* two-atom system of uncharged Ag and Re in free space, energies in the center-of-mass system, collision at zero impact parameter, lowest state found: scalar-relativistic ωB97M-V (remark: not checked against measurements; lacks spin-orbit coupling, which matters here) closest-approach distance at 1 eV 2.166 Å, closest-approach distance at 3 eV 2.003 Å, closest-approach distance at 10 eV 1.757 Å, closest-approach distance at 30 eV 1.489 Å, closest-approach distance at 100 eV 1.204 Å
* an isolated pair of neutral Cu and Pd atoms, lowest electronic state found, head-on collision, by centre-of-mass energy: scalar-relativistic Hartree-Fock (remark: not checked against measurements) closest-approach distance at 1 eV 1.972 Å, closest-approach distance at 3 eV 1.805 Å, closest-approach distance at 10 eV 1.575 Å, closest-approach distance at 30 eV 1.340 Å, closest-approach distance at 100 eV 1.068 Å, closest-approach distance at 300 eV 0.831 Å
* two-atom system of uncharged Be and Os in free space, energies in the center-of-mass system, collision at zero impact parameter, lowest state found: scalar-relativistic MP2 (remark: not checked against measurements) closest-approach distance at 300 eV 0.580 Å, closest-approach distance at 1000 eV 0.3888 Å, closest-approach distance at 3000 eV 0.2491 Å
* isolated neutral Ba–Ba atom pair, energies in the center-of-mass system, collision at zero impact parameter, lowest state found: scalar-relativistic PBE0 (remark: not checked against measurements) closest-approach distance at 1 eV 2.705 Å, closest-approach distance at 3 eV 2.410 Å, closest-approach distance at 10 eV 2.075 Å, closest-approach distance at 30 eV 1.749 Å, closest-approach distance at 100 eV 1.380 Å, closest-approach distance at 300 eV 1.043 Å
* an isolated pair of neutral Co and Au atoms, lowest electronic state found, head-on collision, by centre-of-mass energy: scalar-relativistic MP2 (remark: not checked against measurements; less sure, as one determinant describes the pair poorly) closest-approach distance at 1 eV 1.843 Å, closest-approach distance at 3 eV 1.756 Å, closest-approach distance at 10 eV 1.584 Å
* an isolated pair of neutral Mg and La atoms, lowest electronic state found, head-on collision, by centre-of-mass energy: scalar-relativistic ωB97M-V (remark: not checked against measurements) closest-approach distance at 1000 eV 0.539 Å, closest-approach distance at 3000 eV 0.3624 Å
* two-atom system of uncharged Se and Sr in free space, energies in the center-of-mass system, collision at zero impact parameter, lowest state found: scalar-relativistic CCSD(T) (remark: not checked against measurements) closest-approach distance at 3000 eV 0.4379 Å
* two-atom system of uncharged Cl and Te in free space, energies in the center-of-mass system, collision at zero impact parameter, lowest state found: scalar-relativistic Hartree-Fock (remark: not checked against measurements) closest-approach distance at 1000 eV 0.591 Å, closest-approach distance at 3000 eV 0.397 Å
* two-atom system of uncharged V and Ba in free space, energies in the center-of-mass system, collision at zero impact parameter, lowest state found: scalar-relativistic Hartree-Fock (remark: not checked against measurements) closest-approach distance at 3 eV 2.238 Å, closest-approach distance at 10 eV 1.794 Å, closest-approach distance at 30 eV 1.469 Å, closest-approach distance at 100 eV 1.143 Å, closest-approach distance at 300 eV 0.878 Å, closest-approach distance at 1000 eV 0.617 Å
* an isolated pair of neutral Na and Kr atoms, lowest electronic state found, head-on collision, by centre-of-mass energy: scalar-relativistic Hartree-Fock (remark: not checked against measurements) closest-approach distance at 1000 eV 0.4678 Å, closest-approach distance at 3000 eV 0.3062 Å
* two-atom system of uncharged Li and In in free space, energies in the center-of-mass system, collision at zero impact parameter, lowest state found: scalar-relativistic LDA (remark: not checked against measurements) closest-approach distance at 1 eV 1.827 Å, closest-approach distance at 3 eV 1.600 Å, closest-approach distance at 10 eV 1.291 Å, closest-approach distance at 30 eV 1.013 Å, closest-approach distance at 100 eV 0.745 Å, closest-approach distance at 300 eV 0.518 Å
* two-atom system of uncharged P and Cu in free space, energies in the center-of-mass system, collision at zero impact parameter, lowest state found: scalar-relativistic LDA (remark: not checked against measurements) closest-approach distance at 1 eV 1.540 Å, closest-approach distance at 3 eV 1.472 Å, closest-approach distance at 10 eV 1.322 Å, closest-approach distance at 30 eV 1.121 Å, closest-approach distance at 100 eV 0.879 Å, closest-approach distance at 300 eV 0.683 Å
* an isolated pair of neutral Ge and As atoms, lowest electronic state found, head-on collision, by centre-of-mass energy: scalar-relativistic r2SCAN (remark: not checked against measurements) closest-approach distance at 1 eV 1.689 Å, closest-approach distance at 3 eV 1.623 Å, closest-approach distance at 10 eV 1.475 Å, closest-approach distance at 30 eV 1.273 Å, closest-approach distance at 100 eV 1.017 Å, closest-approach distance at 300 eV 0.803 Å
* two-atom system of uncharged As and Sb in free space, energies in the center-of-mass system, collision at zero impact parameter, lowest state found: scalar-relativistic CCSD(T) (remark: not checked against measurements) closest-approach distance at 1 eV 1.851 Å, closest-approach distance at 3 eV 1.781 Å, closest-approach distance at 10 eV 1.630 Å, closest-approach distance at 30 eV 1.418 Å, closest-approach distance at 100 eV 1.142 Å, closest-approach distance at 300 eV 0.905 Å
* two-atom system of uncharged Ne and Tc in free space, energies in the center-of-mass system, collision at zero impact parameter, lowest state found: scalar-relativistic PBE0 (remark: not checked against measurements) closest-approach distance at 1 eV 2.071 Å, closest-approach distance at 3 eV 1.775 Å, closest-approach distance at 10 eV 1.459 Å, closest-approach distance at 30 eV 1.199 Å, closest-approach distance at 100 eV 0.908 Å, closest-approach distance at 300 eV 0.679 Å
* two-atom system of uncharged Na and K in free space, energies in the center-of-mass system, collision at zero impact parameter, lowest state found: scalar-relativistic r2SCAN (remark: not checked against measurements) closest-approach distance at 1000 eV 0.4011 Å, closest-approach distance at 3000 eV 0.2428 Å
* an isolated pair of neutral Fe atoms, lowest electronic state found, head-on collision, by centre-of-mass energy: scalar-relativistic ωB97M-V (remark: not checked against measurements) closest-approach distance at 1000 eV 0.515 Å, closest-approach distance at 3000 eV 0.3598 Å
* two-atom system of uncharged Xe and W in free space, energies in the center-of-mass system, collision at zero impact parameter, lowest state found: scalar-relativistic Hartree-Fock (remark: not checked against measurements; lacks spin-orbit coupling, which matters here) closest-approach distance at 1 eV 2.705 Å, closest-approach distance at 3 eV 2.323 Å, closest-approach distance at 10 eV 1.963 Å, closest-approach distance at 30 eV 1.641 Å, closest-approach distance at 100 eV 1.308 Å
* two-atom system of uncharged Be and Cl in free space, energies in the center-of-mass system, collision at zero impact parameter, lowest state found: scalar-relativistic PBE0 (remark: not checked against measurements) closest-approach distance at 1 eV 1.308 Å, closest-approach distance at 3 eV 1.253 Å, closest-approach distance at 10 eV 1.127 Å, closest-approach distance at 30 eV 0.940 Å, closest-approach distance at 100 eV 0.658 Å, closest-approach distance at 300 eV 0.4411 Å
* an isolated pair of neutral Mn and Sr atoms, lowest electronic state found, head-on collision, by centre-of-mass energy: scalar-relativistic ωB97M-V (remark: not checked against measurements) closest-approach distance at 1000 eV 0.579 Å, closest-approach distance at 3000 eV 0.3995 Å
* an isolated pair of neutral Zn and Pd atoms, lowest electronic state found, head-on collision, by centre-of-mass energy: scalar-relativistic PBE0 (remark: not checked against measurements) closest-approach distance at 1000 eV 0.615 Å, closest-approach distance at 3000 eV 0.445 Å
* an isolated pair of neutral N and Ta atoms, lowest electronic state found, head-on collision, by centre-of-mass energy: scalar-relativistic MP2 (remark: not checked against measurements; lacks spin-orbit coupling, which matters here) closest-approach distance at 1 eV 1.292 Å, closest-approach distance at 3 eV 1.261 Å, closest-approach distance at 10 eV 1.179 Å, closest-approach distance at 30 eV 1.041 Å, closest-approach distance at 100 eV 0.846 Å
* two-atom system of uncharged Li and Pt in free space, energies in the center-of-mass system, collision at zero impact parameter, lowest state found: scalar-relativistic LDA (remark: not checked against measurements) closest-approach distance at 300 eV 0.538 Å, closest-approach distance at 1000 eV 0.3549 Å, closest-approach distance at 3000 eV 0.2225 Å
* two-atom system of uncharged Rh and Cs in free space, energies in the center-of-mass system, collision at zero impact parameter, lowest state found: scalar-relativistic r2SCAN (remark: not checked against measurements) closest-approach distance at 1000 eV 0.721 Å, closest-approach distance at 3000 eV 0.521 Å
* two-atom system of uncharged He and Pd in free space, energies in the center-of-mass system, collision at zero impact parameter, lowest state found: scalar-relativistic r2SCAN (remark: not checked against measurements) closest-approach distance at 1000 eV 0.2724 Å, closest-approach distance at 3000 eV 0.1535 Å
* two-atom system of uncharged O and W in free space, energies in the center-of-mass system, collision at zero impact parameter, lowest state found: scalar-relativistic MP2 (remark: not checked against measurements; lacks spin-orbit coupling, which matters here) closest-approach distance at 1 eV 1.284 Å, closest-approach distance at 3 eV 1.255 Å, closest-approach distance at 10 eV 1.180 Å, closest-approach distance at 30 eV 1.053 Å, closest-approach distance at 100 eV 0.861 Å
* an isolated pair of neutral K and Ge atoms, lowest electronic state found, head-on collision, by centre-of-mass energy: scalar-relativistic LDA (remark: not checked against measurements) closest-approach distance at 1000 eV 0.522 Å, closest-approach distance at 3000 eV 0.3507 Å
* two-atom system of uncharged Li and Cd in free space, energies in the center-of-mass system, collision at zero impact parameter, lowest state found: scalar-relativistic CCSD(T) (remark: not checked against measurements) closest-approach distance at 1 eV 2.045 Å, closest-approach distance at 3 eV 1.712 Å, closest-approach distance at 10 eV 1.317 Å, closest-approach distance at 30 eV 1.017 Å, closest-approach distance at 100 eV 0.741 Å, closest-approach distance at 300 eV 0.513 Å
* an isolated pair of neutral Si and Pd atoms, lowest electronic state found, head-on collision, by centre-of-mass energy: scalar-relativistic MP2 (remark: not checked against measurements) closest-approach distance at 1 eV 1.602 Å, closest-approach distance at 3 eV 1.543 Å, closest-approach distance at 10 eV 1.412 Å, closest-approach distance at 30 eV 1.230 Å, closest-approach distance at 100 eV 0.996 Å, closest-approach distance at 1000 eV 0.531 Å
* two-atom system of uncharged Ar and Cd in free space, energies in the center-of-mass system, collision at zero impact parameter, lowest state found: scalar-relativistic PBE0 (remark: not checked against measurements) closest-approach distance at 1 eV 2.452 Å, closest-approach distance at 3 eV 2.075 Å, closest-approach distance at 10 eV 1.702 Å, closest-approach distance at 30 eV 1.392 Å, closest-approach distance at 100 eV 1.069 Å, closest-approach distance at 300 eV 0.817 Å
* isolated neutral Se–Se atom pair, energies in the center-of-mass system, collision at zero impact parameter, lowest state found: scalar-relativistic CCSD(T) (remark: not checked against measurements) closest-approach distance at 1 eV 1.726 Å, closest-approach distance at 3 eV 1.665 Å, closest-approach distance at 10 eV 1.528 Å, closest-approach distance at 30 eV 1.334 Å, closest-approach distance at 100 eV 1.066 Å, closest-approach distance at 300 eV 0.823 Å
* an isolated pair of neutral H and He atoms, lowest electronic state found, head-on collision, by centre-of-mass energy: scalar-relativistic Hartree-Fock (remark: not checked against measurements) closest-approach distance at 1 eV 1.285 Å, closest-approach distance at 3 eV 0.886 Å, closest-approach distance at 10 eV 0.481 Å, closest-approach distance at 30 eV 0.2844 Å, closest-approach distance at 100 eV 0.1502 Å, closest-approach distance at 300 eV 0.0712 Å